Simulation summary

Task: estimate the r2SCAN+U, with Eu²⁺ and U = 5 eV result for EuOHCl [P3m1, no. 156].
Answer: energy position of the first unoccupied 4f state from r²SCAN+U 13.2 eV and top of the occupied 4f states (r2SCAN+U) 2.7 eV

Task: estimate the r²SCAN result for Y₂Rh₃Si (yttrium rhodium silicide) [R3̄m, no. 166].
Answer: net spin moment 0.00 μB/atom